First-principles data

DFT (r2SCAN) predicts that the (210) face of orthorhombic cobalt monoboride (CoB) [Pnma, #62] has an Ead (intact NH3, r2SCAN) of -1.13 eV.

DFT (r2SCAN) predicts that the (100) face of tetragonal UZr3C4 [I4/mmm, #139] has an Ead (intact NH3, r2SCAN) of -0.88 eV.

DFT (r2SCAN) gives the (101) face of orthorhombic CaMgGe [Pnma, #62] an Ead (intact NH3, r2SCAN) of -0.90 eV.

DFT (r2SCAN) gives the (001) face of tetragonal Fe14GaSi [P4/mmm, #123] an Ead (intact NH3, r2SCAN) of -0.76 eV.

DFT (r2SCAN) gives the (20-1) surface of Ca2AgSi2 [C2/m] an Ead (intact NH3, r2SCAN) of -0.83 eV.

DFT (r2SCAN) predicts that the (110) surface of Sm3Cu3Sb4 [I-43d] has an Ead (intact NH3, r2SCAN) of -1.21 eV.

DFT (r2SCAN) predicts that the (331) face of orthorhombic Li2ScMg15Ge9 [F222, #22] has an Ead (intact NH3, r2SCAN) of -1.32 eV.

DFT (r2SCAN) predicts that the (10-1) face of monoclinic Gd4GaTe3 [P2/c, #13] has an Ead (intact NH3, r2SCAN) of -1.03 eV.

DFT (r2SCAN) predicts that the (100) face of tetragonal Ba5Ge3O [P4/ncc, #130] has an Ead (intact NH3, r2SCAN) of -0.69 eV.

DFT (r2SCAN) predicts that the (100) face of cubic HoNi4In [F-43m, #216] has an Ead (intact NH3, r2SCAN) of -1.07 eV.

DFT (r2SCAN) predicts that the (10-10) face of hexagonal ordered Ba0.5Sr0.5As [P-62m, #189] has an Ead (intact NH3, r2SCAN) of -0.84 eV.

DFT (r2SCAN) predicts that the (102) face of tetragonal ZnGa2SiAs4 [I-42m, #121] has an Ead (intact NH3, r2SCAN) of -1.55 eV.